| formula | case | functional | remark | (+1/+2) charge transition level below the CBM [eV] | (+1/+2) charge transition level above the VBM [eV] |
|---|---|---|---|---|---|
| +2 charged peroxide defect (self-trapped holes) in amorphous InGaZnO4 with a low density of 4.75 g cm⁻³ | within a few Å of an O site at EV, initially d(O–Zn) = 1.92, 1.94 Å and d(O–In) = 2.12 Å | HSE06 | a learned potential made the glass; not checked against measurements, and a related check on crystals missed; a single hole may be bound too weakly; one site in one model; includes a lasting rearrangement of the glass | 1.52 | 1.05 |